{"formula": "B3 AlSb", "case": "Ti interstitial defect", "xc": "DD-RSH-CAM", "dNN(Ti–Al) at q = +2 [angstrom]": 2.80, "dNN(Ti–Al) at q = +1 [angstrom]": 2.75, "dNN(Ti–Al) at q = 0 [angstrom]": 2.68}